PBE run on Co₂NiSi₆ (I4/mmm), (100) facet, 3.8-Å-thick slab finished: work function = 4.7 eV
HSE06@PBE run on HfSSe (P3m1) finished: calculated band gap = 1.4 eV